TASK predicts that a Si₂Ge≡Ge• centre near the SiO₂/relaxed Si₀.₇₅Ge₀.₂₅(001) interface (1.4 Å into the Si0.75Ge0.25 from interface 1) (remark: one site in one model; shallow levels aren't counted) has a stable charge with the Fermi level at the VBM of Si0.75Ge0.25 of 0.00 e and a stable charge with the Fermi level at the CBM of Si0.75Ge0.25 of -1 e.
HSE06 predicts that a near-interface Si vacancy in a pseudomorphic Si₀.₇₅Ge₀.₂₅/Si(001) heterostructure (4.8 Å into the Si0.75Ge0.25 from interface 1, at a site bonded to 4 Si) (remark: one site in one model; shallow levels aren't counted; a nearby site is lower; a lower state of another sort isn't counted; includes a wider rearrangement of the stack) has a stable charge with the Fermi level at the VBM of Si0.75Ge0.25 of 0.00 e and a stable charge with the Fermi level at the CBM of Si0.75Ge0.25 of -2 e.
r2SCAN gives In on Si's site near the interface of HfO2/SiO2 on Si0.75Ge0.25(001) strained to Si (3.0 Å into the Si0.75Ge0.25 from interface 1, the upper (001) face of Si0.75Ge0.25 against SiO2) (remark: one site in one model; shallow levels aren't counted) a stable charge with the Fermi level at the VBM of Si0.75Ge0.25 of 0.00 e and a stable charge with the Fermi level at the CBM of Si0.75Ge0.25 of -1 e.